DFT results

Within DFT (LDA), the (110) face of zinc-blende CdS [F-43m] (8.3 Å film) is found to have an ionization potential of 6.19 eV. Measurements on CdS (phase not stated) find an ionisation energy of 6.7 eV (single crystal, (110) face, 1x1 surface).